Computed values

monoclinic HfO₂, hafnium-site strontium next to oxygen-site carbon | HSE06 | total magnetization for charge state q = +2: 0 μ_B | total magnetization for charge state q = -1: 1 μ_B | total magnetization for charge state q = -2: 0 μ_B | total magnetization for charge state q = -3: 1 μ_B | total magnetization for charge state q = -4: 0 μ_B